First-principles data

Task: estimate the harmonic transition-state theory on optB88-vdW//rev-vdW-DF2 result for cleavage of SiH4* into SiH3* and H* on NiSi(111) with Ni/Si termination and 1.9 preadsorbed Cp per nm² (A = 1.54 nm²) (remark: the same calculation in rev-vdW-DF2 missed its lab check on clean surfaces' barriers; the surface itself rearranges; any barrier to entering the layer is left out).
Answer: log10(reaction probability per collision from the gas) at 300 °C, site blocking by the layer ignored -1.3

Task: estimate the harmonic transition-state theory on rev-vdW-DF2 result for the reaction AlH3(N(CH3)3)* → AlH2(N(CH3)3)* + H* on Rh(111) precovered with 1.3 hfac per nm² (1.57 nm² cell, hfac: hexafluoroacetylacetonate) (remark: this method missed its lab check on clean surfaces' barriers; may be too fast, as any rise to the separated fragments isn't counted).
Answer: log10(reaction probability per collision from the gas) at 300 °C, site blocking by the layer ignored 0.0

Task: estimate the harmonic transition-state theory on r²SCAN+rVV10//rev-vdW-DF2 result for the reaction Ir(C2H4)2(acac)* → Ir(C2H4)2* + acac* on Ir(211) precovered with 2.2 Si per nm² (1.82 nm² cell, acac: acetylacetonate) (remark: the same calculation in rev-vdW-DF2 missed its lab check on clean surfaces' barriers; may be too fast, as any rise to the separated fragments isn't counted).
Answer: log₁₀ of the surface reaction probability per collision from the gas phase at 300 °C 0.0

Q: What does harmonic transition-state theory on RPBE//rev-vdW-DF2 give for H abstraction from HCOOH* forming COOH* and H* on Mo(321) functionalized with 1.8 acac per nm² (1.67 nm² cell, acac: acetylacetonate) (remark: the layer has a lower arrangement that the search missed; any barrier to entering the layer is left out)?
A: The log10(reaction probability per collision from the gas) at 300 °C, site blocking by the layer ignored is -0.1.

Task: estimate the harmonic transition-state theory on RPBE//rev-vdW-DF2 result for the reaction ScCp2Cl* → Sc(cyclo[CCHCHCHCH])CpCl* + H* on Al/Sc-terminated Al3Sc(111) precovered with 2.5 (Cp) per nm² (2.03 nm² cell) (remark: the surface itself rearranges; any barrier to entering the layer is left out; may be too fast, as any rise to the separated fragments isn't counted).
Answer: log10(reaction probability per collision from the gas) at 300 °C, site blocking by the layer ignored -23.9

Q: What does harmonic transition-state theory on RPBE//rev-vdW-DF2 give for the reaction NH3* → NH2* + H* on Ru(0001) precovered with 2.9 CH2CHCH2 per nm² (1.02 nm² cell) (remark: any barrier to entering the layer is left out)?
A: The log10(reaction probability per collision from the gas) at 300 °C, site blocking by the layer ignored is -11.2.

Q: What does harmonic transition-state theory on RPBE//rev-vdW-DF2 give for the elementary step Al(C2H5)3* → Al(C2H5)2* + C2H5* over Al/Ni-terminated NiAl(110) at an iPr-dad precoverage of 1.2 per nm² (1.64 nm² cell, iPr-dad: 1,4-diisopropyl-1,4-diazabutadiene) (remark: no saddle, and the path may rise further; may be too fast, as any rise to the separated fragments isn't counted)?
A: The log10(reaction probability per collision from the gas) at 300 °C, site blocking by the layer ignored is -16.9.

Q: What does harmonic transition-state theory on optB88-vdW//rev-vdW-DF2 give for the reaction Ru(dmbd)(CO)3* → Ru(CO)3* + dmbd* on Al-terminated RuAl(100) precovered with 1.9 CH3CH(CH2)CH3 per nm² (1.61 nm² cell, dmbd: 2,3-dimethylbutadiene) (remark: the same calculation in rev-vdW-DF2 missed its lab check on clean surfaces' barriers; any barrier to entering the layer is left out; DFT didn't follow the whole path; may be too fast, as any rise to the separated fragments isn't counted)?
A: The log10(reaction probability per collision from the gas) at 300 °C, site blocking by the layer ignored is 0.0.

Task: estimate the harmonic transition-state theory on RPBE//rev-vdW-DF2 result for the dissociation of adsorbed SiCl4 into adsorbed SiCl3 and Cl on the O-covered, Si-terminated Mo3Si(110) surface (8.9 O nm⁻²) (A = 1.35 nm²) (remark: the layer has a lower arrangement that the search missed; the layer rearranges into a higher form than its reference, and a lower one may exist).
Answer: log10(reaction probability per collision from the gas) at 300 °C, site blocking by the layer ignored -20.8

Q: What does harmonic transition-state theory on rev-vdW-DF2 give for the surface reaction WO2Cl2(ad) → WO2Cl(ad) + Cl(ad) on the Si termination of tetragonal WSi2(112) in the presence of preadsorbed Si (14.5 atoms per nm²) (A = 1.24 nm²) (remark: this method missed its lab check on clean surfaces' barriers; the search may have missed a lower arrangement of the layer; may be too fast, as any rise to the separated fragments isn't counted)?
A: The log₁₀ of the surface reaction probability per collision from the gas phase at 300 °C is 0.0.

Task: estimate the harmonic transition-state theory on r²SCAN+rVV10//rev-vdW-DF2 result for Si3H8(ads) → SiH3SiH2(ads) + SiH3(ads) on the Si-terminated (10-12) surface of TaSi2 at a N(CH3)2 precoverage of 3.9 nm⁻² (A = 1.53 nm²) (remark: the same calculation in rev-vdW-DF2 missed its lab check on clean surfaces' barriers; the surface itself rearranges; the layer rearranges into a higher form than its reference, and a lower one may exist; only an estimate, as no saddle converged).
Answer: log10(reaction probability per collision from the gas) at 300 °C, site blocking by the layer ignored -10.7

Q: What does harmonic transition-state theory on RPBE//rev-vdW-DF2 give for SiH3CH3* → SiH2CH3* + H* on the Si-terminated NiSi2(111) surface with 5.2 CH2CHCH2/nm² preadsorbed (A = 1.15 nm²) (remark: the layer has a lower arrangement that the search missed; the surface itself rearranges; the search may have missed a lower arrangement of the layer)?
A: The log10(reaction probability per collision from the gas) at 300 °C, site blocking by the layer ignored is -24.3.